Within r2SCAN with a full core hole, an O atom (neighbours Zn at 1.91 Å (which has 4 O), In at 2.07 Å (4 O), In at 2.20 Å (5 O); 2.87 Å from the defect) at an O vacancy (charge 0; the missing O was bonded to 3 In; nearest metals In at 1.8 Å, In at 1.9 Å, In at 2.3 Å, Ga at 3.2 Å and Zn at 3.6 Å) in amorphous InGaZnO4 of low density (4.75 g/cm³) (1 eV broadening, energy scale calibrated to ZnO's measured peak) (remark: not checked against measurements; a learned potential made the glass) is found to have an O K-edge σ_abs at peak 1 of 4 of 0.57 Mb, a cross section at the 2nd of 4 maxima in the O K-edge NEXAFS of 0.78 Mb, a σ_peak (O K-edge XAS, peak 3 of 4) of 0.62 Mb and an O K-edge XAS intensity at the top of peak 4 of 4 (as a cross section) of 0.44 Mb.
An O atom (neighbours Ga at 1.82 Å (which has 4 O), Zn at 2.00 Å (4 O), In at 2.18 Å (6 O)) in amorphous oxide with a metal composition of In:Ga:Zn = 1:4:1 (defect-free, quenched sample 5, 1 eV broadening, energy scale calibrated to ZnO's measured peak) was studied in LAK with a full core hole on r2SCAN geometries (remark: not checked against measurements; a learned potential made the glass), where its O K-edge σ_abs at peak 1 of 3 equals 0.99 Mb, its cross section at the 2nd of 3 maxima in the O K-edge NEXAFS equals 0.95 Mb and its σ_peak (O K-edge XAS, peak 3 of 3) equals 0.45 Mb.
Within LAK with a full core hole on r2SCAN geometries, an O atom (neighbours Ga at 1.87 Å (which has 4 O), Zn at 2.00 Å (4 O), Zn at 2.06 Å (3 O), Zn at 2.08 Å (4 O)) in amorphous Ga-Zn oxide (Ga:Zn = 1:5) (defect-free, quenched sample 1, 1 eV broadening, energy scale calibrated to ZnO's measured peak) (remark: not checked against measurements; a learned potential made the glass) is found to have an O K-edge σ_abs at peak 1 of 2 of 1.12 Mb and a cross section at the 2nd of 2 maxima in the O K-edge NEXAFS of 1.13 Mb.
An O atom (neighbours Ga at 1.79 Å (which has 4 O), Ga at 1.96 Å (5 O), Zn at 1.97 Å (4 O)) in amorphous Ga-Zn oxide (Ga:Zn = 5:1) (defect-free, quenched sample 8, 1 eV broadening, energy scale calibrated to ZnO's measured peak) was studied in r2SCAN with a full core hole (remark: not checked against measurements; a learned potential made the glass), where its O K-edge σ_abs at peak 1 of 2 equals 1.14 Mb and its cross section at the 2nd of 2 maxima in the O K-edge NEXAFS equals 0.76 Mb.